First-principles data

Al3N4Y (Cm), Cd_Al center, ordered compound, not a random alloy, Wyckoff site 2a, 4 × N at d_avg = 1.96 Å by DFT-r2SCAN -> net atomic charge of Cd from Bader analysis, defect charge state -1 0.89 e